DFT results

| compound | symmetry | case | theory | remark | result |
|---|---|---|---|---|---|
| hcp Ru(0001) / L12 Al3Zr(111) junction | - | listed from the bottom up, matched at 13:3 surface cells, strained by up to 1.3%, each crystal's close-packed rows turned from the last one's by 16° | r2SCAN | this method missed its lab check; an idealized interface | work of adhesion between lower ruthenium and upper Al3Zr 3.75 J/m^2 |
| clean Ru(0001) | - | tricarbonyl(trimethylenemethane)ruthenium adsorbed on a full inhibitor layer of 1,3-dimethylimidazol-2-ylidene (bound by IMe → C5H7N2* + ½ H2; 3.8 per nm²), 1.57 nm² cell | r2SCAN+rVV10 | - | shortest H–C distance between the molecule and an inhibitor (H in the molecule, C in the inhibitor) 2.60 Å; Ru height of the precursor above the pristine layer's top heavy atom 3.3 Å; net Bader charge on the adsorbed molecule -0.05 e |
| Si2ON2 | Cmc21, #36 | Mo replacing Si | DD-RSH-CAM | a further charge may be stable | highest stable defect charge state 2 e |
| CH3CH(C)NCHCNC(CH2)CH2* dissociation to CH3CH(C)NCHCNC(CH)CH2* + H* at the (111) surface of nickel | - | - | RPBE//rev-vdW-DF2 | not checked against measurements | surface reaction energy ΔE, each adsorbate in its own cell 0.59 eV |
| cuprite Cu2O | - | B replacing O | HSE06 | spin-orbit coupling matters here, and is left out | ε(+/0) − Ev 0.86 eV; Ec − ε(+/0) 1.17 eV; ε(0/−) − Ev 1.30 eV; Ec − ε(0/−) 0.73 eV |
| SiO2(101) surface (α-cristobalite) bearing 4.9 OH/nm² as single silanols | - | reaction Ta-O-H* + Hf(NMe2)4 → Ta-O-Hf(NMe2)3* + HNMe2 (next cycle's ligand exchange; following O-H* + TaCl5 → O-TaCl4* + HCl and then O-TaCl4* + H2O → O-TaCl3(OH)* + HCl and then O-TaCl3(OH)* + H2O → O-TaCl2(OH)2* + HCl and then O-TaCl2(OH)2* + H2O → O-TaCl(OH)3* + HCl and then O-TaCl(OH)3* + H2O → O-Ta(OH)4* + HCl; the grafted Ta is bonded to one O and one OH of the surface), 1.63 nm² cell | RPBE//r2SCAN+rVV10 | r2SCAN+rVV10 missed its lab check on barriers; no saddle was found | overall energy barrier including desorption (largest rise from any state to a later one) 0.00 eV |
| amorphous multicomponent oxide with In, Ga and Zn cations in a mole ratio of 1:3:6 | - | O atom (bonded to 1 In and 3 Zn at 1.94 to 2.08 Å), defect-free, quenched sample 2 | r2SCAN with semicore states | such values missed their lab check; a learned potential made the glass | oxygen-17 quadrupolar coupling C_Q 1.37 MHz |
| initially bare m-HfO2(-111) after substitution of 1.5 O/nm² by 2 Cl per O removed | - | 1.31 nm² cell | r2SCAN+rVV10 | - | number of cleaved back bonds in the supercell 0.0 |
| reaction TiCl4* + H* → TiCl3* + HCl* on the N/Ti-terminated TiN(100) surface | - | - | harmonic transition-state theory on optB88-vdW//rev-vdW-DF2 | the same calculation in rev-vdW-DF2 missed its lab check on barriers; the saddle is only one stage's, and another may be higher; freeing the products takes more than this barrier; DFT didn't follow the whole path; a reactant or product has no intact minimum | log10(kf/s⁻¹) at 200 °C, per site at unit coverages -9.0; log10(kf/s⁻¹) at 300 °C, per site at unit coverages -5.0; log10(kf/s⁻¹) at 400 °C, per site at unit coverages -2.1 |
| C | Fd-3m | W on C's site, charge +1, 1 unpaired electron, no free-carrier scattering, 1e20 defects/cm³ | HSE06 (partly with r2SCAN force constants) + T-matrix and Boltzmann transport | the same calculation in r2SCAN missed its lab check on dopants that give free carriers; leaves out scattering by the defect's spin or reorientation; rough, as its electronic state depends on the k-points; the force constants are rough | κL (300 K, boundary MFP 20 nm) 59.7 W m⁻¹ K⁻¹; κL (300 K, boundary MFP 100 nm) 147 W m⁻¹ K⁻¹; κL (300 K, boundary MFP 1000 nm) 247 W m⁻¹ K⁻¹ |
| pristine RuAl (110) facet | - | C atom (bonded to 2 H, N and C) of intact adsorbed HNEtMe, coverage 1.00 per nm² | PBEsol ΔSCF on r2SCAN+rVV10 geometries | its lab check passed, but had no case like this | C 1s core-level binding energy (CLBE, Fermi-level reference, aligned to one measured peak) 286.15 eV |
| gaseous RhCp(C2H4)⁺ | - | cation of: (cyclopentadienyl)(ethylene)rhodium | ωB97M-V//ωB97X-D3(BJ) | - | GS spin multiplicity 2 |